Calculated properties

We ran r²SCAN on r²SCAN+rVV10 geometries on a C atom (bonded to H and 2 C, and to Co of the surface; one of 3 alike) of intact adsorbed benzotriazole on bare Co(0001) (coverage 1.19 per nm²) and found that its Bader charge of C (ground state) is -0.08 e, its Bader charge of C (with the core hole, counting its charge) is -1.22 e, its adsorbate's gain of Bader electrons with the core hole (which overstates the charge transfer) is 0.90 and its range of the initial-state C 1s shifts over the like atoms (highest less lowest) is 0.36 eV.